First-principles data

## Ti6InBi (space group Pm-3)
r²SCAN results
B0: 108 GPa

## Nb6WRh (space group I4/mmm)
r²SCAN results
B0: 206 GPa

## Y2ZnS4 (space group Pnma)
r²SCAN results
B0: 70 GPa

## SrCu2Al3 (space group P6/mmm)
r²SCAN results
B0: 83 GPa